Simulation summary

GGA-PBEsol predicts that YAl7N8 (space group Cmmm) (remark: doubtful) has an electron effective mass of 0.40 m_e.